Computed values

K1 Rh2 Sb2 (I4/mmm, No. 139); phonons alone in r2SCAN, at 300 K; r2SCAN electron mean free path at room temperature 9.4 nm
La1 Ni1 (Cmcm, No. 63); phonons alone in r2SCAN, at 300 K; r2SCAN electron mean free path at room temperature 2.9 nm
Pb1 Te1 Th1 (P4/nmm, No. 129); phonons alone in r2SCAN, at 300 K; r2SCAN electron mean free path at room temperature 19.1 nm
Sb1 Te1 Th1 Y1 (P4/mmm, No. 123); phonons alone in r2SCAN, at 300 K; r2SCAN electron mean free path at room temperature 4.3 nm
Ca3 Li1 N1 (Pm-3m, No. 221); phonons alone in r2SCAN, at 300 K; r2SCAN electron mean free path at room temperature 9.2 nm
Ca1 Ge1 H1 Zn1 (P4/nmm, No. 129); phonons alone in r2SCAN, at 300 K; r2SCAN electron mean free path at room temperature 7.4 nm
B4 Re1 Th1 (Cmmm, No. 65); phonons alone in r2SCAN, at 300 K; r2SCAN electron mean free path at room temperature 13.5 nm
epsilon-Au3In; phonons alone in r2SCAN, at 300 K; r2SCAN electron mean free path at room temperature 8.8 nm
B2 C1 Ir2 La1 (I4/mmm, No. 139); phonons alone in r2SCAN, at 300 K; r2SCAN electron mean free path at room temperature 8.9 nm
Pd1 Te2 (P-3m1, No. 164); phonons alone in r2SCAN, at 300 K; r2SCAN electron mean free path at room temperature 6.9 nm
Ti2AlB2 (P63/mmc); phonons alone in r2SCAN, at 300 K; r2SCAN electron mean free path at room temperature 12.0 nm
Pd1 Si1 Sr1 (P2_13, No. 198); phonons alone in r2SCAN, at 300 K; r2SCAN electron mean free path at room temperature 14.6 nm